DFT results

Compound  Space group  System  Method  Result
CaAgIn  I4/mmm  on the lattice of CaMgIn  HSE06  calculated band gap 0.0 eV
NaZnAsO4  I-4  +1% uniaxial strain along [100]  r2SCAN  lowest optical phonon at the zone centre (negative if imaginary) 107.6 cm⁻¹; mean electronic relative permittivity 2.757; long-wavelength refractive index (mean over directions) 1.661
SrIn2I4  C2/m  at 1 GPa  PET-OMat-S+D3(BJ) (machine-learned potential)  volume 39 Å³ per atom
Sc3CoNi2  P4/mmm  -  BLYP  calculated band gap 0.0 eV